Simulation summary

[ωB97M-V/SMD//B3LYP-D4] first intermediate in the aqueous cleavage of the Si-C bond of SiF3-CH=CH2 (a cluster model of a low-k film, as made or after a plasma) by F⁻, 3 further explicit waters, etchant at 1 mol/L, associative path; at this point: adduct: Si(central)–C(leaving) Wiberg index = 0.77, intrinsic atomic orbital (IAO) charge on the Si center = 1.92 e, net atomic charge of the leaving C from IAO population analysis = -0.62 e
[ωB97M-V/SMD//B3LYP-D4] transition state in the aqueous cleavage of the Si-C bond of Si(OH)3-C6H5 (a cluster model of a low-k film, as made or after a plasma) by water, 3 further explicit waters, in pure water, direct path with no adduct; at this point: Si-O forms, Si-C breaks and 4 H transfers: Si(central)–C(leaving) Wiberg index = 0.41, intrinsic atomic orbital (IAO) charge on the Si center = 1.80 e, net atomic charge of the leaving C from IAO population analysis = -0.46 e, Wiberg bond order (WBO) of the forming silicon–oxygen bond = 0.57
[ωB97M-V/SMD//B3LYP-D4] second transition state in the aqueous cleavage of the Si-C bond of SiF3-CH2CH2SiH3 (a cluster model of SiC or SiCO) by F⁻, 3 further explicit waters, etchant at 1 mol/L, associative path; at this point: Si-C breaks and H transfer: Si(central)–C(leaving) Wiberg index = 0.35, intrinsic atomic orbital (IAO) charge on the Si center = 1.97 e, net atomic charge of the leaving C from IAO population analysis = -0.71 e